First-principles data

Task: estimate the PBEsol result for AuNbZr2N (space group P4/mmm, no. 123).
Answer: lowest optical phonon at the zone centre (negative if imaginary) 87.05 cm⁻¹

Task: estimate the r2SCAN result for AlGaCu (space group P4/nmm, no. 129).
Answer: resistivity times mean free path, ρλ (along c) 10.04 10⁻¹⁶ Ω m² and energy relative to the F-43m structure 10.18 meV/atom

Q: What does LDA give for Ba2Cd2As2O (space group I4/mmm) (on the lattice of Ba2Mg2As2O)?
A: The density of states within about 0.2 eV of the Fermi level is 0.053 states/eV per atom.

Task: estimate the mBEEF result for Pt6YB2 (space group P6/mmm, no. 191) (remark: doubtful: it includes the strain energy of another functional's geometry).
Answer: formation energy -0.79 eV per atom

Q: What does r2SCAN give for Co4As4SeS3 (space group R3, no. 146)?
A: The formation energy is -0.46 eV per atom.

Q: What does LAK give for Mg2Cd2SSe3 (space group P3m1, no. 156)?
A: The volume is 27.5 Å³ per atom.

Q: What does PBEsol give for HgCuAgGeSe4 (space group I-4, no. 82) (+1% biaxial strain in the (100) plane)?
A: The calculated band gap is 0.00 eV.

Task: estimate the PBEsol result for Mo5Ta (space group P2/m, no. 10) (+2% uniaxial strain along [100], other dimensions held) (remark: doubtful: it relaxed to a cell whose proportions differ from the given one's by over 8%).
Answer: lowest optical phonon at the zone centre (negative if imaginary) 157.4 cm⁻¹

Q: What does PBEsol give for TaCoGe (space group P63mc)?
A: The shear modulus (Hill average) is 103.6 GPa, the Young's modulus (Hill average) is 265.0 GPa, the elastic constant C11 is 366.0 GPa, the elastic constant C12 is 158.8 GPa, the elastic constant C13 is 127.9 GPa and the elastic constant C33 is 270.1 GPa.

Task: estimate the HSEsol result for AlGa5N6 (space group P31m, no. 157).
Answer: calculated smallest direct gap 3.563 eV

Q: What does PBEsol give for Ga2Ni4ZrY (space group P-6m2, no. 187)?
A: The resistivity at 300 K is 23.7 μΩ cm.

Q: What does PBEsol give for LuNaAs2O7 (space group C2, no. 5)?
A: The formation energy is -2.00 eV per atom.

Q: What does PBEsol+DMFT give for RhNaSe2 (space group R-3m, no. 166)?
A: The largest lasting moment of a d shell in the paramagnet is 0.000 μB and the largest instantaneous moment of a d shell is 1.164 μB.

Q: What does PBEsol give for AgZrTi (space group I4mm, no. 107)?
A: The lowest optical phonon at the zone centre (negative if imaginary) is 124.8 cm⁻¹, the resistivity from phonons at 300 K (in the basal plane) is 30.28 μΩ cm, the resistivity from phonons at 300 K (along c) is 19.80 μΩ cm, the electron-phonon coupling constant λ is 0.323 and the electrons' mean free path at 300 K is 6.973 nm.

Task: estimate the DD-PBE0 result for SbNS2F6 (space group C2/m, no. 12).
Answer: calculated smallest direct gap 5.169 eV

Q: What does HSE06 give for Sn6STe5 (space group P-3m1, no. 164) (at 1 GPa)?
A: The volume is 30.2 Å³ per atom.

Q: What does rSCAN give for Ga2AgZr (space group P4/mmm, no. 123)?
A: The density of states within about 0.2 eV of the Fermi level is 0.333 states/eV per atom and the mean Fermi velocity is 6.714 10⁵ m/s.

Task: estimate the HSE06 result for MgCd3S2Te2 (space group R3m, no. 160).
Answer: mean electron effective mass 0.16 electron masses

Q: What does PBEsol give for Sr3NF3 (space group P21/m) (on the lattice of Ba3NF3)?
A: The lowest optical phonon at the zone centre (negative if imaginary) is -51.18 cm⁻¹.

Task: estimate the PBEsol result for PdV2 (space group Fd-3m, no. 227).
Answer: Poisson's ratio (Hill average) 0.332, longitudinal speed of sound in a polycrystal 5.841 km/s, transverse speed of sound in a polycrystal 2.929 km/s and elastic Debye temperature 412.4 K

Q: What does PBEsol give for Sr2ScO3Cl (space group P4/nmm)?
A: The mean electron effective mass is 0.49 electron masses.

Task: estimate the r2SCAN result for ordered Sn0.125Ge0.875 (space group P3m1, no. 156).
Answer: formation energy 0.05 eV per atom

Q: What does rVV10 give for GaB2As3 (space group Imm2, no. 44)?
A: The calculated band gap is 0.55 eV.

Q: What does r2SCAN+D3(BJ)-ATM give for Zn2SiO4-III (space group Pnma) (+1% biaxial strain in the (010) plane, other dimensions held)?
A: The mean electronic relative permittivity is 2.984 and the long-wavelength refractive index (mean over directions) is 1.727.
Experiment gives unstrained Zn2SiO4 (R-3) a refractive index of 1.72.